First-principles data

Task: estimate the PBEsol result for Cu2ScLuO2Te2 (space group #99) (remark: doubtful: two programs disagree under PBEsol).
Answer: average ε_∞ 11.66

Task: estimate the r2SCAN result for Ta2O5 (space group #12) (remark: doubtful: a label or description may not fit the structure that was computed).
Answer: average ε_∞ 3.536
Measurements on Ta2O5 (phase not stated) find an electronic permittivity of 4.84 (refractive index squared).

Task: estimate the PBEsol result for BaCaZnTe3 (space group Cmcm).
Answer: average ε_∞ 7.658 and direction-averaged n(0) 2.767

Task: estimate the r2SCAN result for CaI2 (space group #189).
Answer: average ε_∞ 4.619, direction-averaged n(0) 2.149 and signed birefringence (n_ε − n_ω) -0.014
When CaI2 (P-3m1) is measured, the refractive index is 1.8 (at 410 nm).

Q: What does PBEsol give for ordered NaLaSe1.5S0.5 (space group #8)?
A: The average ε_∞ is 5.905 and the direction-averaged n(0) is 2.430.

Task: estimate the PBEsol result for ordered K0.75Rb0.25ClF (space group #38).
Answer: average ε_∞ 2.648 and direction-averaged n(0) 1.627

Task: estimate the r2SCAN+D3(BJ)-ATM result for AlLuB2O6 (space group #148).
Answer: average ε_∞ 3.201, direction-averaged n(0) 1.789 and signed birefringence (n_ε − n_ω) -0.073

Q: What does PBEsol give for Li3BrI2 (space group #44)?
A: The average ε_∞ is 3.174 and the direction-averaged n(0) is 1.782.

Q: What does PBEsol give for Na2LaBiTeS3 (space group Pm)?
A: The average ε_∞ is 7.629 and the direction-averaged n(0) is 2.762.

Task: estimate the SOGGA result for LiZn2GaS4 (space group I-42m).
Answer: average ε_∞ 5.581, direction-averaged n(0) 2.362 and signed birefringence (n_ε − n_ω) 0.031

Task: estimate the PBEsol result for In4TlBr3I2 (space group #12) (remark: doubtful).
Answer: average ε_∞ 7.155 and direction-averaged n(0) 2.675

Q: What does r2SCAN give for Ca2Br7Cl (space group P1)?
A: The average ε_∞ is 4.479 and the direction-averaged n(0) is 2.116.